Computed values

[PBEsol + Landauer transport] Sc at the Σ13 (510)[001] symmetric tilt grain boundary in bcc Mo, substituting for Mo, 1.32 solute atoms per nm² (remark: the same calculation in r2SCAN missed its lab check on pure metals' clean boundaries; may not be converged): specific resistance added to the clean boundary's = 0.125 fΩ m², specific resistance = 0.685 fΩ m², mean electron reflection probability = 46.6 %, Landauer conductance per area = 0.6797 ×10¹⁵ S/m²
[HSE06-D3(BJ)//r2SCAN+rVV10] hydroxylated α-cristobalite SiO₂(101) (single silanols, 4.9 OH/nm²), reaction O-Y(MeCp)2* + H2O → O-Y(MeCp)(OH)* + MeCpH (co-reactant's ligand exchange; following O-H* + Y(MeCp)3 → O-Y(MeCp)2* + MeCpH; the grafted Y is bonded to one O and one OH of the surface), 1.63 nm² cell (remark: r2SCAN+rVV10 missed its lab check on barriers): activation barrier (from the adsorbed state) = 0.97 eV, transition-state energy (relative to the separated reactants) = -0.03 eV, reverse barrier (from the adsorbed products) = 0.36 eV
[HSE06 ΔSCF on r2SCAN+rVV10 geometries] fluorinated m-HfO₂(-111) at a coverage of 18.3 F atoms nm⁻², O atom (bonded to C, and to Hf of the surface) of intact adsorbed CoCp(CO)2, coverage 0.76 per nm² (remark: its lab check passed, but had no case like this; the surface is metastable, as it has a lower form; a bond of the surface opens): core-level O 1s binding energy (from the vacuum level of the adsorbate-free surface, calibrated to one measured line) = 539.62 eV, core-level O 1s binding-energy shift (relative to the substrate's own line) = 1.67 eV
[DFT-HSE06] hexagonal La2O3 in P-3m1, interstitial O next to interstitial O, charge -1, spin 1/2, about C1 symmetry, nucleus: O with 4 La at 2.34 to 2.41 Å and 2 O at 2.41 to 2.56 Å, 2.41 Å from the atom with the most spin (remark: this charge is never the stable one): principal ¹⁷O hyperfine value (smallest in size) = -3.50 MHz, principal ¹⁷O hyperfine value (middle in size) = -3.62 MHz, principal ¹⁷O hyperfine value (largest in size) = -69.8 MHz, core-polarization part of the isotropic ¹⁷O hyperfine coupling = 19.1 MHz
[LAK on r2SCAN geometries] a-InGaZnO (In:Ga:Zn = 3:2:1), In atom (bonded to 5 O; to 6 O without the defect; 2.36 Å from the defect) at an O vacancy (charge 0; the missing O was bonded to 3 In and 1 Ga; nearest metals In at 1.9 Å, In at 2.1 Å, In at 2.4 Å, Ga at 2.4 Å and Ga at 3.7 Å) (remark: such values missed their lab check, which had only other elements; a learned potential made the glass; it may ionize in a larger cell): quadrupole coupling C_Q of ¹¹⁵In = 225 MHz
[DFT-r2SCAN] amorphous InZnO_x (In/Zn = 2/1), O atom (bonded to 3 In and 1 Zn at 1.96 to 2.44 Å), defect-free, quenched sample 3 (remark: such values missed their lab check; a learned potential made the glass; the sign means little, as η is near 1): quadrupole coupling C_Q of ¹⁷O = -3.16 MHz, field-gradient asymmetry η = 0.93
[r2SCAN+rVV10] β-Si₃N₄(0001) with 6.0 NH₂/nm² and 6.0 NH/nm², band of the antisymmetric N-H stretch of weakly hydrogen-bonded NH2 bonded to Hf and Si (2 modes per cell) at the reacting site after the step N-HfCl3* + N2H4 → N-HfCl2(NHNH2)* + HCl (earlier: HfCl4 binds at N-H and loses Cl as HCl), 1.5 nm² cell (remark: such values missed their lab check in r2SCAN+rVV10; the product may have lower forms): harmonic wavenumber of the band's lowest mode = 3531 cm-1, harmonic wavenumber of the band's highest mode = 3565 cm-1
[r2SCAN on HSE06 geometries] tetragonal rutile tin dioxide, Sn-site Zn, charge -1, spin 1/2, about Cs symmetry, nucleus: Sn with 6 O at 2.02 to 2.09 Å, 4.82 Å from the atom with the most spin, mean of 2 alike (remark: the isotropic part lacks core polarization): isotropic ¹¹⁹Sn hyperfine coupling a = 31.0 MHz, axial ¹¹⁹Sn hyperfine coupling b (A∥ = a + 2b) = -0.59 MHz
[HISS] zinc-blende silicon carbide, missing C atom, net spin 0 μB at charge +2 and 1 μB at charge +1 (remark: such values missed their lab check): emission width at 0 K (hole capture at charge +1) = 0.45 eV
[PBEsol ΔSCF on HSE06 geometries] a-Al₂O₃-coated a-InGaZnO₄, added F atom (bonded to 1 Al at 1.74 Å and 1 Ga at 1.93 Å with an angle of 112°; 1.0 Å into the amorphous Al2O3 from the interface) at an O vacancy with added 2 F (charge 0; 2.4 Å into the amorphous Al2O3 from the interface) in a stack (remark: atoms' shifts narrowly missed their lab check; one small model of the interface): core-level F 1s binding energy (on a scale that puts the mean O 1s line of the amorphous Al2O3 at 531 eV, calibrated to one measured line of each element) = 686.53 eV
[RPBE on r2SCAN geometries] Nb at an W site in a-W₂C, mean over sites (remark: not checked against measurements; a learned potential made the glass; sites were chosen for an easy hop of the host's atom): binding energy to a neighbouring W vacancy (positive if they attract) = 0.04 eV, barrier to hop into a neighbouring W vacancy = 0.62 eV, activation energy of the vacancy hop relative to W's own (barrier difference less binding) = -0.37 eV
[DFT-PBEsol] tetragonal (P42/nmc) ZrO2 with Ti on 12.5% of the cation sites, clamped to the polar phase's (001) plane at 0% biaxial strain, in its own lowest orientation, one quasi-random Zr28Ti4O64 cell (remark: not checked against measurements; the tetragonal cell has distorted in this method): theoretical band gap (counting any defect levels) = 3.3 eV